Computed values

Sn₄Sb (I4₁/a, #88), (123) face by DFT (r2SCAN) => surface energy 0.36 J/m^2
BeSiO₃ (Cc, #9), (111) face by DFT (r2SCAN) => surface energy 1.05 J/m^2
YCu₂Si₂ (I4/mmm, #139), (102) face by DFT (PBEsol) => surface energy 1.70 J/m^2
BaScSb₂ (P2₁/c, #14), (210) face by r2SCAN+rVV10 => surface energy 0.70 J/m^2
AgScS₂ (Pnma, #62), (100) face by DFT (r2SCAN) => surface energy 0.47 J/m^2
LiLa₂Mg₁₆ (R3m, #160), (101̄0) face by DFT (r2SCAN) => surface energy 0.86 J/m^2
PdCuGe (P-62m), (10-11) surface by DFT (r2SCAN) => surface energy 0.88 J/m^2
CsAu₂Zn₂ (I4/mmm, #139), (001) face by DFT (r2SCAN) => surface energy 0.23 J/m^2
Mg₃HgCd₂Sb₁₂ (C2, #5), (512̄) face by r2SCAN+rVV10 (remark: may be polar) => surface energy 0.52 J/m^2
Hf₃MoAl₂ (P3̄m1, #164), (0001) face by DFT (r2SCAN) => surface energy 2.27 J/m^2
RbNi₂CoO₆ (C2/m, #12), (001) face, no spin by r2SCAN+U => surface energy 0.41 J/m^2
Pb₄Bi₃ (I4̄3d, #220), (321) face by r2SCAN+rVV10 => surface energy 0.49 J/m^2
HfSnO3 (R3m), (11-23) surface by DFT (r2SCAN) => surface energy 1.04 J/m^2
Ba6SrBi3F8 (P4mm), (101) surface by r2SCAN+rVV10 (remark: perhaps lowered by a distortion) => surface energy 0.61 J/m^2
Sr₃Mg₂CdZn₃Sb₆ (Cm, #8), (010) face by DFT (r2SCAN) => surface energy 0.54 J/m^2
Pd₆Zn₅ (I4/mmm, #139), (110) face by DFT (r2SCAN) => surface energy 1.49 J/m^2